Computed values

Ca2RuNbO6 (C2/m) was studied in DFT-r2SCAN, where its net magnetic moment μ equals 0.1 μB per atom.
Within DFT-r2SCAN, FeAl (iron monoaluminide) (No. 221) ([001]–[110] shear strain: +1.5%) is found to have a net magnetic moment μ of 0.4 μB per atom.